Simulation summary

## Na (space group P6₃/mmc), (0001) face, 9.3 Å film
DFT (PBEsol) results
remark: doubtful
mean distance to the nearest neighbour: 3.657 Å
shortest distance between two atoms: 3.657 Å

## zincblende TiC (space group F-43m), (110) face, 14.9 Å film
DFT (PBEsol) results
mean distance to the nearest neighbour: 2.002 Å
distance between the film's outermost nuclei: 13.15 Å
shortest distance between two atoms: 1.961 Å

## B2 RuZr, (110) face, 13.7 Å film
DFT (PBEsol) results
mean distance to the nearest neighbour: 2.741 Å
distance between the film's outermost nuclei: 11.50 Å
shortest distance between two atoms: 2.634 Å

## r-BN (space group R3m), 2D sheet, 2 layers
rev-vdW-DF2 results
mean distance to the nearest neighbour: 1.449 Å
height between the outermost atoms: 3.282 Å
mean spacing of the layers: 3.281 Å

## CoNiSi2, (010) film, about 12 Å thick (on the ordered crystal's own axes), with Pt for the outermost Co
DFT (PBEsol) results
mean distance to the nearest neighbour: 2.280 Å
height between the outermost atoms: 10.79 Å
distance from a replaced site to the nearest atom of the rest of the film: 2.310 Å

## MnSe, (001) film, about 8 Å thick, with Fe for the outermost Mn
DFT (PBEsol) results
mean distance to the nearest neighbour: 2.505 Å
height between the outermost atoms: 5.237 Å
distance from a replaced site to the nearest atom of the rest of the film: 2.391 Å

## rutile-type CrO₂, (100) face, 4.4 Å film
DFT (PBEsol) results
mean distance to the nearest neighbour: 1.780 Å
distance between the film's outermost nuclei: 3.866 Å
shortest distance between two atoms: 1.775 Å

## Pd-Ni compound PdNi (space group Pmmn), (100) face, 6.7 Å film
DFT (PBE) results
mean distance to the nearest neighbour: 2.481 Å
distance between the film's outermost nuclei: 5.423 Å
shortest distance between two atoms: 2.432 Å

## Ni₃TeP₃Cl₃ (space group R3), 2D sheet, 2 layers
PBE+D3(BJ) results
mean distance to the nearest neighbour: 2.251 Å
height between the outermost atoms: 11.10 Å
mean spacing of the layers: 6.591 Å

## CsTlClI (space group P4mm), (110) face, 10.3 Å film
DFT (r2SCAN) results
mean distance to the nearest neighbour: 3.184 Å
distance between the film's outermost nuclei: 6.965 Å
shortest distance between two atoms: 2.861 Å

## C (space group R-3m), 2D sheet, 5 layers
r2SCAN+rVV10 results
mean distance to the nearest neighbour: 1.419 Å
height between the outermost atoms: 13.82 Å
mean spacing of the layers: 3.455 Å

## rhombohedral V₂O₃, (0001) face, 4.8 Å film
DFT (PBE) results
mean distance to the nearest neighbour: 1.835 Å
distance between the film's outermost nuclei: 3.635 Å
shortest distance between two atoms: 1.800 Å